DFT results

rVV10 gives Bi(Pd) in PdS3Si [C2/m] (on 1 of 6 sublattice sites) (remark: doubtful: the moment doesn't fit the electron count, so bands are partly filled on this k-mesh) a total spin magnetic moment of the cell of 0.781 μ_B and a largest on-site spin moment of 0.359 μ_B.